First-principles data

When Nb$_{2}$MoRu (Fm-3m) is calculated with r2SCAN, the compression modulus is 241 GPa.